{"formula": "V_Si + H near the SiO2/4H-SiC interface (polar faces)", "case": "in the 4H-SiC, 0.7 Å away from interface 1 with SiO2, Si face (0001)", "xc": "TASK", "remark": "one site in one model; a metastable level in HSE06; the passivant doesn't stay bonded at the defect; the defect moves or rebonds away from this site; includes a wider rearrangement of the stack; its depth differs with its charge; the same calculation in HSE06 missed its lab check", "transition level above valence band of 4H-SiC (+3/+2) [eV]": 0.87}
{"formula": "interstitial C near the interface of Al2O3 on 4H-SiC(0001)", "case": "3.6 Å into the 4H-SiC from interface 2, the C face, (000-1), of 4H-SiC against Al2O3, bonded to 1 C + 3 Si at charge +2, bonded to 1 C + 3 Si at charge -2", "xc": "HSE06 hybrid DFT", "remark": "one site in one model; not converged with the cell's size; this method missed its lab check", "transition level above valence band of 4H-SiC (+2/0) [eV]": 1.07, "transition level below conduction band of 4H-SiC (+2/0) [eV]": 2.07, "transition level above valence band of amorphous Al2O3 (+2/0) [eV]": 3.59, "transition level below conduction band of amorphous Al2O3 (+2/0) [eV]": 1.85, "transition level above valence band of 4H-SiC (0/-1) [eV]": 1.93, "transition level below conduction band of 4H-SiC (0/-1) [eV]": 1.20}